Calculated properties

DFT (PBE) gives the (001) surface of CsPt2Ge2 in I4/mmm a γ<sub>surf</sub> of 0.2 J/m².
r2SCAN meta-GGA gives the (100) AlCa<sub>6</sub>SbO<sub>2</sub> surface in P4/mmm a γ<sub>surf</sub> of 0.9 J/m².
r2SCAN+rVV10 gives the (311) NiReZr<sub>2</sub> surface in Fm-3m a γ<sub>surf</sub> of 2.6 J/m².
r2SCAN meta-GGA predicts that the (10-2) AgPtBa<sub>2</sub> surface in P2<sub>1</sub>/m has a γ<sub>surf</sub> of 0.4 J/m².
r2SCAN meta-GGA predicts that the (110) Ni<sub>11</sub>Zr<sub>9</sub> surface in I4/m (nonmagnetic calculation) (remark: perhaps lowered by a distortion) has a γ<sub>surf</sub> of 2.0 J/m².
r2SCAN meta-GGA gives the (111) Os<sub>2</sub>ZrLu surface in Fm-3m a γ<sub>surf</sub> of 2.6 J/m².
r2SCAN+D4 predicts that the (041) YCl<sub>3</sub> surface in Cmcm has a γ<sub>surf</sub> of 0.1 J/m².
r2SCAN meta-GGA gives the (011) B19 IrW surface a γ<sub>surf</sub> of 3.1 J/m².
r2SCAN+rVV10 gives the (01-12) RhF<sub>3</sub> surface in R-3c a γ<sub>surf</sub> of 1.2 J/m².
r2SCAN+rVV10 gives the (110) Cs<sub>2</sub>S surface in Fm-3m a γ<sub>surf</sub> of 0.3 J/m².
r2SCAN meta-GGA gives the (010) CuBa surface in Cmcm a γ<sub>surf</sub> of 0.2 J/m².
r2SCAN meta-GGA gives the (101) Al<sub>2</sub>LiPN<sub>4</sub> surface in I-42m a γ<sub>surf</sub> of 2.3 J/m².